Compound & Space group & Case & Method & Remark & Result \\
\hline
YAuSnS3 & Cmcm & +1.5% biaxial strain in the (001) plane, other dimensions held & HSE06 & - & calculated direct band gap 1.592 eV \\
RuTi$_{6}$TeSe & #174 & in the unit cell of Zr$_{6}$RuTeSe & vdW-DF-cx & - & calculated E$_{gap}$ 0.0 eV \\
KCoBa$_{2}$N & #123 & - & PET-OMat-S (machine-learned potential) & - & cell volume per atom 28 Å³/atom \\
AlAg$_{3}$La$_{2}$ & #69 & sheared by +2.25% between the [001] and [010] axes & r²SCAN & - & mean nearest-neighbor separation 2.877 Å; minimum first-shell coordination distance d$_{min}$ of Ag 2.650 Å; longest center-to-vertex distance in the Ag coordination polyhedron 2.875 Å \\
PbNb$_{5}$ & #65 & under biaxial strain of +0.5% in the (010) plane & r²SCAN & - & cell volume per atom 19 Å³/atom \\
Zr6SiSb2 & P-62m & - & HSE06 & without LO-TO splitting & ω$_{max}$(Γ) 430 cm-1 \\
MnCs$_{2}$F$_{5}$ & #123 & under biaxial strain of +1.5% in the (001) plane, other dimensions fixed & HSE06 & not the ground state & calculated E$_{gap}$ 3.2 eV \\
SnV$_{3}$O$_{8}$ & #3 & under biaxial strain of +1.5% in the (100) plane & r²SCAN & - & lattice parameter along the a axis 4.465 Å; cell length b 5.592 Å; lattice parameter c 5.012 Å; ρ 5.301 g cm⁻³; mean nearest-neighbor separation 1.870 Å; minimum first-shell coordination distance d$_{min}$ of V 1.823 Å \\